| compound | symmetry | case | method | remark | result |
|---|---|---|---|---|---|
| Zn3HgCd2Se6 | No. 156 | neutral Zn interstitial (Zn_i), supercell size: 36 atoms | DFT (LDA) | - | calculated gap between filled and empty levels 0.000 eV |
| SnGe7Se8 | No. 8 | - | rev-vdW-DF2 | - | energy of formation -0.3 eV per atom |
| Ni2LaBaAs2 | No. 164 | (11-20) facet, t_film = 6.2 Å | vdW-DF-C09 | doubtful: it includes the strain energy of another functional's geometry | surface energy 1.4 J/m² |
| MoW2Te6 | No. 187 | Bi dopant on a Mo site (Bi_Mo), 1 in every 4 substituted | rVV10 | doubtful: the moment doesn't fit the electron count, so bands are partly filled on this k-mesh | net spin moment of the cell 1.262 μB; largest spin moment on one atom 0.251 μB |
| CoHf3 | No. 63 | neutral Hf vacancy (V_Hf) (15-fold site), 24-atom host supercell, Co-rich regime | r2SCAN+rVV10 | - | defect formation energy 3.1 eV |
| InCuAg4 | No. 8 | neutral Cu-on-Ag antisite (Cu_Ag) (next to 8 Ag and 4 In), supercell size: 36 atoms | hybrid DFT (HSE06) | - | density of states within about 0.4 eV of the Fermi level 0.242 states/eV per atom |
| Ba5Mg4In4 | C2/m | (101) surface, 4.7 Å film | DFT (r2SCAN) | - | surface energy 0.5 J/m² |
| Sr4Ba3 | No. 139 | (101) facet, t_film = 14.2 Å | vdW-DF3-opt1 | - | density of states within about 0.2 eV of the Fermi level 1.523 states/eV per atom |
| InCs2Cl5 | No. 107 | - | DFT (LDA) | - | calculated widest gap near the Fermi level 3.304 eV; calculated gap between filled and empty levels 3.304 eV |
| B2 PdAl | Pm-3m | Sn substituting for Pd, 6.25% Sn | DFT (r2SCAN) | - | density of states within about 0.4 eV of the Fermi level 0.271 states/eV per atom |
| Sr2Sb2Te | No. 139 | (101) facet, t_film = 16.6 Å | r2SCAN+SOC | - | surface energy 0.4 J/m² |
| AlZn3Sc4 | No. 166 | (11-20) facet, t_film = 7.0 Å | hybrid DFT (HSE06) | - | density of states within about 0.2 eV of the Fermi level 0.648 states/eV per atom |
| Zn2TiO4 | Fd-3m | neutral Ti-on-Zn antisite, 28-atom cell, from the pure elements | DFT-PBEsol | - | defect formation energy -1.6 eV |
| rock-salt scandium nitride | - | Nb dopant on a Sc site (Nb_Sc), 1 in every 16 substituted | r2SCAN-L | - | substitution energy 1.2 eV |
| TlSe-type GaInSe2 | - | neutral In vacancy (V_In), supercell size: 32 atoms | HSEsol | doubtful: a reported test of magnetic order or of stability may not show what is said of it | density of states within about 0.4 eV of the Fermi level 0.203 states/eV per atom |
| MgCd5Te6 | P-4m2 | P substituting for Te (site 1 of 3), 1 in 12 | DFT (r2SCAN) | - | lattice constant a 4.594 Å; lattice constant c 19.35 Å; mean distance from the doped site to its 4 nearest neighbours 2.521 Å; change in volume per atom -2.750 % |